Calculations on two-step (AB) thermal ALD of Mo on single-crystal Mo(111), A = MoO₂Cl₂, B = NH₃ (doses: 10 Pa for 2 s then 100 Pa for 10 s, with 5 s purges) with a mean-field microkinetic model on rev-vdW-DF2 (worse than guessing on published processes) (remark: this model missed its lab check; saturation is unsure, as dense layers rebuild the surface; no growth of Mo, with solid MoO2 favoured; that may be false, as this functional puts deposition too far uphill) yield a net Mo GPC at 300 °C of 0.00 atoms/nm² and a net Mo GPC at 400 °C of 0.00 atoms/nm².